{"formula": "substitutional F at the O site in amorphous InGaZnO4 quenched at 3 K/ps", "case": "at an O site originally bonded to Ga at 1.89 Å, Ga at 1.89 Å, Ga at 1.92 Å", "xc": "r2SCAN", "remark": "a learned potential made the glass; not checked against measurements; one site in one model; in a larger cell the conduction band may take its electrons; includes a lasting rearrangement of the glass", "(−/+) charge transition level below the CBM [eV]": -0.84}
{"formula": "reaction Ru(C6H6)(chd)* → Ru(cyclo[CCHCHCHCHCH])(chd)* + H* on Ru(0001) precovered with 7.5 H per nm²", "case": "1.59 nm² cell, chd: 1,3-cyclohexadiene", "xc": "r²SCAN+rVV10//rev-vdW-DF2", "remark": "the same calculation in rev-vdW-DF2 missed its lab check on clean surfaces' barriers; any barrier to entering the layer is left out", "ETS relative to the gas-phase reactant [eV]": -1.09}
{"formula": "a-SiO2 (4.1 OH/nm²)", "case": "reaction [CHO2]* + Mo(CO)6 → [CHO2]Mo(CO)5* + CO at a full inhibitor layer of HCOOH (bound by HCOOH + OH* → CHO2* + H2O; 4.1 per nm²), 1.45 nm² cell, gas at 10 Pa", "xc": "transition-state theory on r²SCAN+rVV10", "remark": "not checked against measurements; from a constrained structure, not a true saddle; one patch of a glass that a learned potential made; the slab has a lower form; with estimated vibrations", "log10 of the site-normalised net rate (s⁻¹) at 150 °C, parallel reactions not considered": -10.1, "log10 of the site-normalised net rate (s⁻¹) at 250 °C, parallel reactions not considered": -8.1, "log10 of the site-normalised net rate (s⁻¹) at 350 °C, parallel reactions not considered": -6.8}
{"formula": "isolated system of one neutral beryllium atom and one neutral iodine atom", "case": "lowest electronic state found, head-on collision, by centre-of-mass energy", "xc": "scalar-relativistic ωB97M-V", "remark": "not checked against measurements", "r_min at 1 eV [Å]": 1.650, "r_min at 3 eV [Å]": 1.562, "r_min at 10 eV [Å]": 1.381, "r_min at 30 eV [Å]": 1.138, "r_min at 100 eV [Å]": 0.831, "r_min at 300 eV [Å]": 0.596}
{"formula": "Si (silicon)", "sg": "Fd-3m", "case": "lattice Si atom given an initial recoil energy, bonded to 4 Si, 144-atom cell at 0 K, kicked along [1 0.47 0.85], 16° from pointing at a bonded neighbour, on a line that passes 0.7 Å from the Si atom 2.3 Å ahead, one trajectory after a recoil of 14.3 eV", "xc": "r²SCAN molecular dynamics", "kinetic energy of the primary knock-on atom at 37.02 fs [eV]": 1.00, "kinetic energy of the primary knock-on atom at 54.63 fs [eV]": 0.32, "kinetic energy of the primary knock-on atom at 86.34 fs [eV]": 0.02}
{"formula": "amorphous HfO2 with 6.7 OH per nm²", "case": "surface Hf atom (bonded to 6 O, and to 2 O of the adsorbate; 3.1 Å below the adsorbate-free surface's top heavy atom) beside reacted tBuCOOH (split into C5H9O2 (on Hf) and H (on O)), coverage 0.84 per nm²", "xc": "r²SCAN ΔSCF on r²SCAN+rVV10 geometries", "remark": "its lab check passed, but had no case like this; one small patch, and a learned potential made the glass; other products may be lower; less sure for a transition metal in a compound", "Hf 4f7/2 CLS relative to the substrate component [eV]": 0.41, "initial-state part of BE(Hf 4f7/2) − BE(substrate Hf 4f7/2) [eV]": 0.36, "relaxation contribution to the Hf 4f7/2 chemical shift with respect to the substrate peak [eV]": 0.05}
{"formula": "bare Mo(110) surface", "case": "reaction Ru(tmm)(CO)3 → Ru(tmm)(CO)2* + CO* (Ru(tmm)(CO)3 = tricarbonyl(trimethylenemethane)ruthenium) at a full inhibitor layer of acetylacetone (enol) (bound by Hacac → C5H7O2* + ½ H2; 3.3 per nm²), less one molecule per cell,, 1.54 nm² cell", "xc": "r²SCAN+rVV10", "remark": "not checked against measurements; the top may be a constrained point on the way into the layer", "transition-state level, with the zero of energy at the separated reactants [eV]": 0.00, "inhibitor-induced shift in transition-state energy (inhibited minus uninhibited surface, each at its best site) [eV]": 5.35}